r2SCAN+rVV10 run on monoclinic C₇H₄BrNO₃ (P2₁/c, no. 14) finished: effective electron mass in the b direction = 3.6 m_0, electron effective mass me* along the a direction = 5.8 m_0
DFT-r2SCAN run on monoclinic Pd₂InSb (P2₁/c, no. 14) finished: ⟨q_Bader⟩(Pd) = -0.50 e, ⟨q_Bader⟩(In) = 0.62 e, ⟨q_Bader⟩(Sb) = 0.38 e
r2SCAN+rVV10 run on cubic Cs₄LiCa₃Br₁₂ (Im3̄m, no. 229) finished: formation enthalpy = -2.03 eV atom⁻¹
DFT-r2SCAN run on orthorhombic Ti₅MoMn₆ (Immm, no. 71) finished: volume scaling exponent of the magnetic moment = 6.00, bulk modulus B = 135 GPa
r2SCAN+rVV10 run on monoclinic CaCm₂Te₄ (P2/m, no. 10) finished: occupation number n_6d per Cm atom = 2.0, occupation number n_5f per Cm atom = 7.1, centroid of the occupied Cm 5f PDOS (VBM set to zero) = -3.26 eV, number of electrons in occupied 5s states per Te atom = 1.7, centre of gravity of the occupied Te 5s states with respect to the top of the valence band = -10.33 eV, number of electrons in occupied 5p states per Te atom = 4.7
DFT-r2SCAN run on hexagonal Sr₂Pd₆Ge₃ (P6̄2m, no. 189) finished: formation enthalpy = -0.62 eV atom⁻¹
r2SCAN+rVV10 run on Rb2IrBr2Cl4 (I4/mmm) finished: avg. Bader vol. (Rb) = 26.5 Å^3, avg. Bader vol. (Ir) = 14.6 Å^3, avg. Bader vol. (Br) = 32.5 Å^3, avg. Bader vol. (Cl) = 28.5 Å^3
r2SCAN+U run on trigonal Sr₃MnTi₂O₉ (P3̄m1, no. 164) finished: avg. Bader vol. (Sr) = 15.2 Å^3, avg. Bader vol. (Mn) = 6.5 Å^3, avg. Bader vol. (Ti) = 6.6 Å^3, avg. Bader vol. (O) = 12.1 Å^3
r2SCAN + spin-orbit coupling run on tetragonal Cs₂CdBr₂F₂ (I4/mmm, no. 139) finished: VB spin splitting = 0.00 meV, spin-splitting parameter α of the valence band = 0.00 eV Å, conduction-band spin splitting Δc = 0.00 meV, spin-splitting strength α in the conduction band = 0.00 eV Å
r2SCAN+rVV10 run on SbSe6IF6 (P2/c) finished: calculated smallest valence-to-conduction band separation at the same k-point = 1.76 eV, bandgap calculated with spin–orbit coupling (SOC) = 1.69 eV
r2SCAN+rVV10 run on C22H20Ag2F6N4O6S2 (P-1) finished: in-plane me* = 18 m_0, m*_DOS (electrons) = 11 m_0, conduction band effective density of states Nc at 300 K = 8.9e+20 per cm³, gap to the next-higher conduction band = 0.01 eV, mh* = 34 m_0, in-plane hole effective mass = 37 m_0
DFT-r2SCAN run on monoclinic TiMoSi₄ (C2/m, no. 12) finished: interband imaginary permittivity ε″ at 0.5 eV = 23, interband imaginary permittivity ε″ at 0.75 eV = 19, interband imaginary permittivity ε″ at 1 eV = 22, interband imaginary permittivity ε″ at 1.25 eV = 20, interband imaginary permittivity ε″ at 1.5 eV = 19, interband imaginary permittivity ε″ at 2 eV = 19